Computed values

[HSE06] Ba2GeO2Te2 (010) in No. 11, 6.4 Å film: calculated band-gap energy = 2.85 eV
[r2SCAN] MgAg2SnTe4 in No. 82, Cd incorporated on the Ag sublattice (site 2 of 2), 1 in 8: lattice parameter a = 6.553 Å, length of lattice vector c = 12.72 Å, average distance from the impurity site to the 4 nearest atoms = 2.860 Å, relative variation of the volume per atom = 1.289 %
[HSE12] TiS2I2, 2D form: E_vac − E_CBM = 4.54 eV
[HSE06] Mg3Zn5S5Te3 in P3m1, Ga substituting for Zn (site 5 of 5), 1 in 15 (remark: doubtful: the cell isn't fully relaxed): ΔE_sub = 1.38 eV
[PBEsol] TiPdNiAu, slab model of the (100) surface, about 8 Å thick, with Ag for the outermost Au: work function Φ = 4.43 eV
[EAM (force field)] L21 TaNi2Al (110), 8.4 Å film: surface energy per unit area = 1.61 J m-2
[GW (G0W0 from r²SCAN)] InAlPSb in P2221 (remark: doubtful: differences from other cells or methods may come from unequal k-meshes, smearings or other settings): calculated largest eigenvalue gap in the neighborhood of the Fermi level = 0.847 eV, calculated energy gap between occupied and unoccupied states = 0.847 eV
[r²SCAN+SOC] TaPt2Ni in No. 59, Nb incorporated on the Ta sublattice, 1 in 8: D(E) averaged from about 0.4 eV below to about 0.4 eV above EF = 0.542 states/eV per atom